DFT results

formula, case, method, remark, charge state stable throughout the bandgap of single-layer WSe2 [e]
near-interface O vacancy complexed with 2 F atoms at a-Al2O3/monolayer WSe2, 1.7 Å into the amorphous Al2O3 from interface 1, HSE06+D3(BJ), one site in one model; shallow levels aren't counted, 0.00